- alpha-aluminium oxide, C$_{\mathrm{O}}$–Zr$_{\mathrm{Al}}$, in its lowest form at each charge: HSE06 hybrid DFT (remark: not checked against measurements) ΔV$_{rel}$ (q = -1, E$_F$ = E$_V$) 17.6 Å^3, Ω$_{rel}$ for q = -1 with E$_F$ at the conduction-band minimum 9.3 Å^3, rate of change of the formation energy with equibiaxial tensile strain in (001), charge -1, Fermi level at the top of the valence band -575 meV/%, strain derivative of the defect formation energy for uniaxial stress along [100] (tensile strain positive), charge state -1, E$_F$ at the VBM, minimum over defect orientations -209 meV/%, max. dE_f/dε over orientations (uniaxial stress ∥ [100], tensile ε > 0, q = -1, E$_F$ = E$_{VBM}$) -194 meV/%
- charge-compensated Ca-doped tetragonal ZrO$_2$ (P42/nmc) with Ca on 6.25% of cation sites and vacancies on 3.12% of O sites, clamped to the polar phase's (111) plane at -2% biaxial strain, in its own lowest orientation, one quasi-random Zr30Ca2O62 cell: HSE06 on r2SCAN+rVV10 geometries (remark: the same calculation in r2SCAN+rVV10 missed its lab check; the tetragonal cell is distorted, and is tetragonal only on average) energy relative to the antipolar Pbca film -28.8 meV per formula unit
- amorphous In-Ga-Zn oxide (In:Ga:Zn = 2:1:1), O atom (neighbours Zn at 1.98 Å (which has 5 O), In at 2.07 Å (6 O), In at 2.15 Å (7 O), In at 2.28 Å (6 O)), defect-free, quenched sample 8, 1 eV broadening, energy scale calibrated to ZnO's measured peak: r2SCAN with a full core hole (remark: not checked against measurements; a learned potential made the glass) O K-edge σ$_{abs}$ at peak 1 of 2 1.15 Mb, O K-edge XAS peak cross-section (peak 2 of 2) 0.83 Mb
- zinc-blende SiGe (F$\bar{4}$3m, no. 216), B$_{\mathrm{Si}}$–F$_{\mathrm{i}}$, an ordered alloy, charge -1, spin 1/2, about C3v symmetry, nucleus: Si with 4 Ge at 2.40 to 2.41 Å, 5.97 Å from the atom with the most spin, mean of 6 alike: PBEsol on HSE06 geometries (remark: this charge is never the stable one; probably depends on the cell's size) net spin within the atom's Voronoi cell 0.009 electrons
- cleavage of hydrogen from surface-bound AlHCl2, with AlCl2 and H both staying adsorbed, on Ni2Al3(10-11) terminated by aluminum: optB88-vdW//rev-vdW-DF2 (remark: the same calculation in rev-vdW-DF2 missed its lab check) forward barrier E$_a$,fwd, referenced to the adsorbed reactant 0.51 eV, TS energy vs. gas-phase reactant -1.96 eV
- O dangling bond with two Hf back bonds close to the interface of amorphous HfO$_2$ on monolayer MoS$_2$, 1.2 Å into the amorphous HfO2 from interface 1, total charge 0, reaction: O-H → bare O + H on a nearby anion: RPBE + transition-state theory with a kT/h prefactor (remark: one path at one site in one model; the products have a lower arrangement; not checked against measurements) log10 of the ZPE-corrected reverse rate constant in s⁻¹ at 125 °C 10.9, log10 of the ZPE-corrected reverse rate constant in s⁻¹ at 400 °C 12.0
- product complex of the gas-phase protolysis Ru(Me-amd)2(CO)2 + (CH3)2NNH2 → Ru(CH3N(CH3)NH)(Me-amd)(CO)2 + HMe-amd, singlet; HMe-amd: N,N'-dimethylacetamidine, Me-amd: N,N'-dimethylacetamidinate: ωB97X-D3(BJ) r(Ru–N) of the scissile bond 2.19 Å, Ru–N Mayer BO (bond cleaved in the reaction) 0.37, r(H–N) of the scissile bond 1.65 Å, H–N Mayer BO (bond cleaved in the reaction) 0.23, d(Ru–N) for the bond formed by the reaction 2.08 Å, Mayer bond order of the Ru–N bond formed in the reaction 0.72
- W GB diffusion in fcc Ir (along the Σ3(111)[1$\bar{1}$0] STGB): GGA-PBEsol (remark: the same calculation in r2SCAN missed its lab check) segregation energy from the energetically most favorable site in bulk iridium (negative if exothermic) -0.08 eV
- adsorbate-free Nb(110) surface, ordered monolayer of the thiol C4H10S (R-SH → RS* + ½ H2, R = butyl), 4.34 molecules per nm², 1 per cell: rev-vdW-DF2 (remark: this kind of calculation missed its lab check) coating thickness t (highest atom of the surface before coating to highest atom of the monolayer, H ignored) 6.2 Å
- bare Ge(100), with buckled dimers (p(2×2)), C atom (bonded to 3 H and N; one of 2 alike) of intact adsorbed HNMe2, coverage 0.78 per nm²: r2SCAN on r2SCAN+rVV10 geometries Bader atomic charge q(C) in the electronic ground state 0.24 e, Bader atomic charge q(C) in the core-hole final state, hole charge counted -0.79 e, adsorbate's uptake of Bader electrons in response to core ionisation (overstates the charge transfer) 0.21
- a free-standing (100) film of 6 cation layers cut from polar orthorhombic (Pca21) ZrO2, polar axis c, with 2 × (O replaced by 2 F) on each face per 26 Å² cell: r2SCAN+rVV10 (remark: not checked against measurements; the bare film is only metastable) ΔE per O → 2 F exchange vs. the bare slab (HF in, H$_2$O out, negative if favorable) -2.301 eV, IP − IP_bare (each from the bulk valence band edge and averaged over both faces) 1.59 eV
- TiAlN$_2$ (I4$_1$/amd, no. 141), Ga$_{\mathrm{N}}$ defect, an ordered alloy: r2SCAN meta-GGA (remark: not checked against measurements) Ga impurity formation energy, referenced to bulk Ga and N$_2$ 9.81 eV
- the gas-phase oxidative addition WCp2 + H2O → WHCp2(OH): transition-state theory with Eckart tunneling on r2SCAN-D4//ωB97X-D3(BJ) (remark: the same calculation in ωB97M-V missed its lab check on rates; needs a change of spin, so may be far slower; another path, which needs no crossing of spins, may set the rate; may be far slower at low pressure; strong spin-orbit coupling is left out) log10 of the high-pressure-limit rate constant (cm³ molecule⁻¹ s⁻¹) for the singlet pathway at 100 °C -15.2, log10 of the high-pressure-limit rate constant (cm³ molecule⁻¹ s⁻¹) for the singlet pathway at 200 °C -14.9, log10 of the high-pressure-limit rate constant (cm³ molecule⁻¹ s⁻¹) for the singlet pathway at 300 °C -14.6, log10 of the high-pressure-limit rate constant (cm³ molecule⁻¹ s⁻¹) for the singlet pathway at 400 °C -14.4
- amorphous InGaZnO4 of low density (5.53 g/cm³), metal with the most spin at an O vacancy holding one H (charge 0; with one electron trapped on metals): HSE06 on r2SCAN geometries (remark: not checked against measurements; a learned potential made the glass; this method's Ga and In couplings were 30 to 70% too small in two measured radicals; the isotropic part lacks core polarization; such forms are almost never the stable ones; most sites may ionize in a larger cell; some sites aren't minima in HSE06) isotropic ¹¹⁵In hyperfine coupling (mean over the 3 sites where it's bonded to 4 O and 1 H) 4663 MHz, ¹¹⁵In Fermi-contact hyperfine coupling, mean of the 3 sites with 5 bonded O 4058 MHz
- cobalt monosilicide (CoSi) (P2$_1$3, no. 198), S$_{\mathrm{i}}$ defect, most stable site, S taken from S2 gas: PBEsol on rescaled r2SCAN geometries (remark: not checked against measurements; the small cell strains the interstitial, raising its energy) solution energy without ZPE correction 5.69 eV, energy of dissolution (r2SCAN ZPVE included) 5.76 eV
- ferroelectric orthorhombic hafnium dioxide, Si$_{\mathrm{Hf}}$–O$_{\mathrm{i}}$, charge -1, spin 1/2, about C1 symmetry, nucleus: Hf with 8 O at 2.08 to 2.36 Å, 2.13 Å from the atom with the most spin: HSE06 hybrid DFT (remark: this charge is never the stable one; the electron may be partly the host's own) net spin within the atom's Voronoi cell -0.012 electrons, s-orbital spin population in the atom's PAW sphere -0.001 electrons, l = 1 component of the spin population in the atom's PAW sphere -0.001 electrons, d contribution to the site's PAW-sphere spin magnetisation -0.012 electrons
- InAlP2 (P-4m2), interstitial Mg: r2SCAN with HSE06 band edges (remark: a further charge may be stable; a lower state may be missing; the guest may have taken a host atom's site) lowest stable defect charge state 0.00 e
- GaN(0001) covered with ¾ Cl per top-layer Ga, one impact of a neutral 35 eV Ar atom, incident along the normal, aimed at a point 0.1 Å from the middle of the widest gap between the top atoms, on a line that passes 0.89 Å from Ga 0.1 Å below the top and 0.96 Å from N 0.7 Å below the top, slab at 0 K, depths below the host's highest atom, negative above it: r2SCAN molecular dynamics (remark: one trajectory, not a mean) kinetic energy of the impinging particle at a simulation time of 33.3 fs 14.05 eV, kinetic energy of the impinging particle at a simulation time of 65 fs 2.74 eV, kinetic energy of the impinging particle at a simulation time of 123.8 fs 2.16 eV, kinetic energy of the impinging particle at a simulation time of 181.5 fs 2.59 eV, kinetic energy of the impinging particle at a simulation time of 219.3 fs 2.61 eV
- AlN(10$\bar{1}$0) passivated with one OH group on every outermost Al and one H atom on every outermost N, band of the bend of OH bonded to Al and Hf (the higher in wavenumber of 2 such; one mode per cell) at the reacting site after the step O-H* + HfCl4 → O-HfCl3* + HCl, 0.9 nm² cell: r2SCAN+rVV10 (remark: not checked against measurements; the product may have lower forms) IR intensity per cell with the field normal to the surface 57 km/mol
- elementary step NH$_3$* + I* → NH$_2$* + HI* on HfSi(210) with Si termination (b < c < a setting): harmonic transition-state theory on rev-vdW-DF2 (remark: this method missed its lab check on barriers; a lower minimum lies just before the saddle) log₁₀(k$_1$/s⁻¹), forward step, per site with θ = 1 for each adsorbed reactant, T = 200 °C -3.9, log₁₀(k$_1$/s⁻¹), forward step, per site with θ = 1 for each adsorbed reactant, T = 300 °C -0.9, log₁₀(k$_1$/s⁻¹), forward step, per site with θ = 1 for each adsorbed reactant, T = 400 °C 1.1
- reaction MoO2(acac)2* → MoO2(CH3C(O)CC(CH3)O)(acac)* + H* on Mo(110) precovered with 9.1 NH per nm², 1.75 nm² cell, acac: acetylacetonate: optB88-vdW//rev-vdW-DF2 (remark: the same calculation in rev-vdW-DF2 missed its lab check on clean surfaces' barriers; the layer rearranges into a higher form than its reference, and a lower one may exist; the layer has a lower arrangement that the search missed) forward barrier E$_a$,fwd, referenced to the adsorbed reactant 0.90 eV
- stibnite Sb2S3 (Pnma), Bi on S's site, on the 4c site with 3 Sb neighbours at a mean 2.75 Å, in the growth that favours it most, with chemical potentials relative to the elements of -0.34 eV for Bi and -0.53 eV for S: r2SCAN+rVV10 with HSE06 band edges (remark: not checked against measurements) formation energy in the +6 charge state with the Fermi level at the valence band maximum -1.74 eV, formation energy in the +5 charge state with the Fermi level at the valence band maximum -1.85 eV, formation energy in the +4 charge state with the Fermi level at the valence band maximum -1.11 eV, formation energy in the +3 charge state with the Fermi level at the valence band maximum -0.88 eV, formation energy in the +2 charge state with the Fermi level at the valence band maximum 0.17 eV, formation energy in the -1 charge state with the Fermi level at the valence band maximum 2.60 eV
- Pd_Ti in a-Ti$_{35}$Al$_{15}$N$_{50}$, mean over sites: r2SCAN meta-GGA (remark: not checked against measurements; a learned potential made the glass; some hops end in hardly any well; sites were chosen for an easy hop of the host's atom) energy barrier for hopping into an adjacent Ti vacancy 0.64 eV
- 2×1-reconstructed Si(001), otherwise H-terminated, reaction GeH3CH3(g) → GeH2CH3* + H* (dissociative adsorption) at neighbouring atoms of two dimers in one row (bare Si and bare Si), 2.36 nm² cell: transition-state theory on rev-vdW-DF2//r2SCAN+rVV10 (remark: r2SCAN+rVV10 missed its lab check on barriers) log10 of the rate constant in s⁻¹ from the adsorbed state at 1000 °C 11.7